Computed values

1. H-covered Ge(111), neutral S atom on Ge's site, 1.25 nm² supercell: r2SCAN+rVV10 (remark: includes a rearrangement of the surface; the dopant has lost some of that site's bonds) average S-host bond distance d_avg (surface atomic layer) 2.42 Å
2. H-terminated C(001)-2×1 diamond, neutral S atom on C's site, 1.01 nm² supercell: r2SCAN+rVV10 (remark: a carrier lies partly on the slab's underside) average S-host bond distance d_avg (surface atomic layer) 1.91 Å, mean nearest-neighbour S–host distance in the third atomic layer, between dimer rows 1.83 Å, ⟨d(S–host)⟩, layer 4, between dimer rows 1.77 Å, mean S–host bond length at a top-layer site stripped of its H 1.98 Å